Calculated properties

monoclinic HgCdAs$_2$P$_2$ (C2), gap: HSE06, wavelength: 365, period: 100, width: 27, height: 150 by r2SCAN+rVV10 with the gap of HSE06, with independent particles -> n (film, λ = 365 nm) 3.83, Im(ñ) of the film at 365 nm 2.66
orthorhombic MnAlSi (Fdd2), gap: HSE06, wavelength: 365, period: 100, width: 30, height: 100 by r2SCAN+rVV10 with the gap of HSE06, with independent particles -> n (film, λ = 365 nm) 4.04, Im(ñ) of the film at 365 nm 2.43